Simulation summary

Task: estimate the GGA-PBEsol result for PbCd₃Se₂S₂ in P1, triclinic (ordering with Cm symmetry, 54% of pairs unlike).
Answer: E_rel (reference: Cm ordering, 64% unlike pairs) 19.24 meV atom⁻¹